DFT results

Calculations on the B-for-Si substitution in the near-interface region of SiO2 on polar-oriented 4H-SiC (SiO2 on carbon-face (000-1) 4H-SiC, site in the SiC 1.5 Å away from interface 2, with 4 nearest-neighbour C) with DFT-HSE06 (remark: one site in one model; this method missed its lab check) yield an A_iso(C-13) at the site of maximum spin density, q = 0 of 113.5 MHz.